Computed values

## ordered Rb1.5K0.5Se [P-4m2]
PET-MAD-S 1.6 (machine-learned potential) results
atomic volume: 41.9 Å³ per atom

## Rb2AuBr3Cl [Amm2]
DFT-LDA results
DOS within ~0.4 eV of EF: 0.281 states/eV per atom

## Mg2ScZn [F-43m]
DFT (r2SCAN) results
electrical resistivity at 300 K: 13.6 μΩ cm

## K2SBr6 [Fm-3m]
PET-MAD-S 1.6 (machine-learned potential) results
G_VRH: 7.33 GPa
Young's modulus (Voigt–Reuss–Hill average): 18.99 GPa
elastic stiffness coefficient c11: 21.23 GPa
elastic stiffness coefficient c12: 12.57 GPa
elastic stiffness coefficient c44: 10.43 GPa
Poisson's ratio (Voigt–Reuss–Hill average): 0.295

## Pb2Zn2S3Se [P3m1]
DFT (r2SCAN) results
calculated lowest direct band-gap energy E_dir: 1.732 eV

## MgCd2Te3 [P-3m1]
r2SCAN+D3(BJ) results
atomic volume: 27.0 Å³ per atom

## ordered Mg0.2Hg0.8O [I-4]
MACE-MPA-0 (machine-learned potential) results
formation energy per atom: -0.81 eV per atom

## Ag2HgSnS4 [I-42m], ε_[001] = +1%, uniaxial
DFT (r2SCAN) results
wavenumber of the lowest-lying optical phonon at the Brillouin zone centre (negative if imaginary): 23.81 cm^-1

## Cd2HgMgS4 [Pmm2]
MS-B86bl results
formation energy per atom: -0.66 eV per atom

## CsRb3Te2 [P-4m2]
r2SCAN-L results
formation energy per atom: -1.16 eV per atom

## NbRu2Ni [P4/mmm]
MACE-MPA-0 (machine-learned potential) results
atomic volume: 14.1 Å³ per atom

## La2NiO2 [I4/mmm]
DFT-LDA results
remark: doubtful: the cell's symmetry or starting geometry may have kept it from a lower structure
DOS within ~0.2 eV of EF: 0.570 states/eV per atom
maximum local spin moment: 0.000 μB

## LaZnPO [R-3m]
MACE-MPA-0 (machine-learned potential) results
wavenumber of the lowest-lying optical phonon at the Brillouin zone centre (negative if imaginary): 71.42 cm^-1

## Sc8S5O7 [C2]
MACE-MPA-0 (machine-learned potential) results
wavenumber of the lowest-lying optical phonon at the Brillouin zone centre (negative if imaginary): -105.1 cm^-1

## ZnCd2Al2S6 [P1], on the lattice of ZnCd2Al2Se6
optB86b-vdW results
calculated lowest direct band-gap energy E_dir: 1.688 eV

## Zr2NbTe2 [I4/mmm]
PBEsol+DMFT results
calculated Eg: 0.00 eV

## MgPbP2O8 [C2/m], lattice fixed to that of MgSnP2O8
B3PW91 results
calculated lowest direct band-gap energy E_dir: 3.208 eV

## TaNi2B2 [I4/mmm]
SevenNet-l3i5 (machine-learned potential) results
wavenumber of the lowest-lying optical phonon at the Brillouin zone centre (negative if imaginary): 144.9 cm^-1

## LaIn2BiTe4 [P2/m], +2.4% (001) biaxial strain
SevenNet-l3i5 (machine-learned potential) results
E_strain: 3.937 meV atom⁻¹
mean biaxial stress (tension positive): 0.690 GPa

## Ti2IrSi3 [P4/mmm], lattice fixed to that of Ru2IrSi3
hybrid DFT (HSE06) results
calculated Eg: 0.00 eV

## BaMg2S3 [Immm]
BLYP results
formation energy per atom: -1.91 eV per atom

## Hf3PtS7Te [R3m]
evGW0@r2SCAN results
calculated lowest direct band-gap energy E_dir: 1.577 eV

## ZnN2F2 [C2/m]
rVV10 results
calculated Eg: 4.48 eV

## RbBiSe2 [R-3m]
MS2 results
calculated lowest direct band-gap energy E_dir: 1.680 eV

## rhombohedral bismuth ferrite [R3c], ε_[0001] = -0.5%, uniaxial
hybrid DFT (HSE06) results
remark: without LO-TO splitting
highest optical phonon frequency at Γ: 675 cm^-1
measured: unstrained BiFeO3 (rhombohedral R3c): highest zone-centre phonon = 525 cm⁻¹ (bulk sample, E mode, Raman spectroscopy)

## V3InO6 [R3]
DFT (PBEsol) results
DOS within ~0.2 eV of EF: 0.654 states/eV per atom
spin polarization near the Fermi level: 99.99 %
G_VRH: 63.39 GPa
Young's modulus (Voigt–Reuss–Hill average): 173.0 GPa
elastic stiffness coefficient c11: 307.1 GPa
elastic stiffness coefficient c12: 189.8 GPa

## NbRh2 [P6_3/mmc]
DFT (r2SCAN) results
phonon contribution to the basal-plane electrical resistivity at 300 K: 97.49 μΩ cm
e-ph resistivity at 300 K (I ∥ c): 49.28 μΩ cm
e-ph coupling constant: 1.065
mean free path of electrons at 300 K: 1.968 nm

## Mg2HfZn3 [P4/mmm]
PET-MAD-S 1.6 (machine-learned potential) results
bulk modulus B: 69 GPa

## Ag2CdPbO4 [I-42m]
DFT (r2SCAN) results
DOS within ~0.2 eV of EF: 0.293 states/eV per atom

## Cd2SSe [R3m], -1.5% biaxial strain in the (0001) plane
Stillinger-Weber (force field) results
atomic volume: 25.7 Å³ per atom

## Cd3Zn3S2Se4 [P3m1], ε_[1-100] = -0.8%, uniaxial
hybrid DFT (HSE06) results
wavenumber of the lowest-lying optical phonon at the Brillouin zone centre (negative if imaginary): 25.81 cm^-1

## LaOsSi3 [I4mm], -3% biaxial strain in the (001) plane, other dimensions held
DFT (PBEsol) results
wavenumber of the lowest-lying optical phonon at the Brillouin zone centre (negative if imaginary): 131.5 cm^-1